Calculated properties

Task: estimate the DFT (r2SCAN) result for a (11-20) slab of ZnK4As2 [No. 166] (11.4 Å thin film).
Answer: EA 2.00 eV

Q: What does RPBE give for a (10-10) slab of 2H-SiC (d_slab = 13.4 Å, hydrogen termination)?
A: The EA is 2.20 eV.

Q: What does HSEsol give for a nanosheet of CdI2-type SnSe2 (3 layers thick)?
A: The EA is 5.23 eV.
Experimentally, SnSe2 (P-3m1) has an electron affinity of 5.18 eV (n-type).

Task: estimate the DFT (PBEsol) result for a (111) slab of strontiofluorite (SrF2) (6.7 Å thin film).
Answer: EA 1.31 eV

Task: estimate the HSE06@PBE result for a (11-20) slab of SnGeSSe [No. 160] (8.0 Å thin film).
Answer: EA 3.70 eV

Q: What does revPBE give for a (110) slab of cubic BP (11.2 Å thin film)?
A: The EA is 5.21 eV.

Q: What does SCAN give for a sheet of Sn2NBr [Pmn21] (2 layers)?
A: The EA is 4.98 eV.

Q: What does DFT (PBE) give for the (100) surface of Hf4CP4 [I4/mmm] (4.5 Å film)?
A: The EA is 3.88 eV.

Task: estimate the DFT (PBEsol) result for a (010) slab of Pb2SeTe [No. 26] (7.5 Å thin film).
Answer: EA 2.94 eV

Q: What does PW91 give for a (11-20) slab of ZnHgSSe [No. 156] (4.0 Å thin film)?
A: The EA is 3.82 eV.

Task: estimate the AM05 result for a (100) slab of GaScN2 [No. 31] (10.0 Å thin film).
Answer: EA 1.61 eV

Q: What does DFT (PBEsol) give for a nanosheet of MoWS4?
A: The EA is 4.17 eV.

Q: What does HSEsol give for the (100) surface of Ag2Se [P212121] (4.5 Å film)?
A: The EA is 4.04 eV.

Task: estimate the DFT (PBE) result for a (110) slab of AlAs (10.1 Å thin film).
Answer: EA 4.51 eV
In the lab, AlAs (F-43m) shows an electron affinity of 3.5 eV (approximate value).

Q: What does DFT (PBE) give for a (11-20) slab of YLaO3 [No. 156] (5.7 Å thin film)?
A: The EA is 1.41 eV.

Task: estimate the DFT (r2SCAN) result for a (10-10) slab of wurtzite SiGe [No. 186] (d_slab = 13.6 Å, hydrogen termination).
Answer: EA 3.51 eV

Q: What does DFT (PBE) give for a nanosheet of Mg2CaI6?
A: The EA is 2.54 eV.

Q: What does DFT (r2SCAN) give for a (010) slab of Ag2S [No. 63] (10.4 Å thin film)?
A: The EA is 4.36 eV.
In the lab, Ag2S (P21/c) shows an electron affinity of 3.66 eV.

Task: estimate the DFT (PBEsol) result for a (10-10) slab of lonsdaleite-type Sn (d_slab = 8.0 Å, hydrogen termination).
Answer: EA 3.94 eV

Task: estimate the HSE06@PBE result for the (010) surface of ZrGeO4 [Cmmm] (16.7 Å film).
Answer: EA 5.62 eV

Task: estimate the HSE06@PBE result for a (010) slab of Al2B3P5 [No. 8] (3.4 Å thin film).
Answer: EA 3.78 eV

Q: What does vdW-DF-cx give for a (110) slab of β-Y2Si2O7 (5.4 Å thin film)?
A: The EA is 2.19 eV.

Q: What does PBE+D3 give for the (11-20) surface of GaAlPSb [R3m] (4.1 Å film)?
A: The EA is 3.68 eV.

Task: estimate the PBE+D3 result for a nanosheet of In2Sb2Se3Te3 [No. 8] (2 layers thick).
Answer: EA 5.00 eV

Q: What does DFT (PBE) give for a (0001) slab of alpha-quartz GeO2 [No. 152] (11.6 Å thin film)?
A: The EA is 4.98 eV.

Q: What does PBE+D3(BJ) give for a nanosheet of HgPSe3 [No. 15] (2 layers thick)?
A: The EA is 4.53 eV.

Q: What does PW91 give for a (001) film of SrTe (about 13 Å thick)?
A: The EA is 2.09 eV.

Q: What does PBE+D3(BJ) give for a nanosheet of SnS2?
A: The EA is 5.44 eV.

Q: What does DFT (PBEsol) give for the (100) surface of HfSnO4 [Cmmm] (13.5 Å film)?
A: The EA is 6.04 eV.

Task: estimate the r²SCAN+D3(BJ) result for a nanosheet of BiSbSe3 [No. 160] (1L nanosheet) (remark: doubtful).
Answer: EA 4.83 eV

Q: What does PBE+D3(BJ) give for a nanosheet of CdI2-type MgBr2 (4 layers thick)?
A: The EA is 2.72 eV.

Task: estimate the DFT (PBEsol) result for the (001) surface of rock-salt MgSe [Fm-3m] (10.9 Å film).
Answer: EA 3.38 eV